Calculated properties

formula	system	method	remark	result
reaction SiH3Cl* → SiH3* + Cl* on Si-terminated C54-TiSi2(111) precovered with 3.9 (Cp) per nm²	1.82 nm² cell	rev-vdW-DF2	this method missed its lab check on clean surfaces' barriers; the layer has a lower arrangement that the search missed; the surface itself rearranges; DFT didn't follow the whole path	activation barrier relative to the adsorbed reactant 1.11 eV; TS energy vs. gas-phase reactant 0.72 eV
reaction Ru(hfac)2(CO)2* → Ru(hfac)2(CO)* + CO* on Ru(0001) precovered with 0.6 hfac per nm²	1.59 nm² cell, hfac: hexafluoroacetylacetonate	optB88-vdW//rev-vdW-DF2	the same calculation in rev-vdW-DF2 missed its lab check on clean surfaces' barriers; an adsorbed state may be short-lived	activation barrier relative to the adsorbed reactant 0.26 eV